{"compound": "SnGe2SeTe2", "space_group": "Cm, monoclinic", "method": "DFT (PBEsol)", "remark": "doubtful: it includes the strain energy of another functional's geometry", "energy of formation [eV/atom]": -0.17}